Compound; Space group; Theory; Remark; Conduction-band effective mass [m_0]
tetragonal Al4AsSb3; P-4m2; TPSS; -; 0.17
rhombohedral Rb4CsH5; R-3m; r2SCAN+D4; -; 0.54
trigonal Sn3S2Se4; P3m1; PBEsol+D3(BJ); -; 0.35
In2S2Se; Imm2; BEEF-vdW; doubtful: the gap is so narrow that the bands may be inverted; 0.17
orthorhombic Zn3TaVO8; Cmc2_1; AM05; doubtful; 4.23
InHgF3; Pm-3m; r2SCAN; -; 0.70
rhombohedral Ga4AlBN6; R3; r2SCAN; -; 0.26
cubic Au3TaSe4; P-43m; PBEsol; -; 0.17
tetragonal BaSr3Br4I4; I4mm; PBEsol; -; 0.47
orthorhombic Zn3Se2Te; Imm2; PBEsol; -; 0.09
monoclinic Hf3ZrN4Se2; Cm; r2SCAN; -; 0.42
tetragonal Ag4I3Br; I-42m; r2SCAN; -; 0.21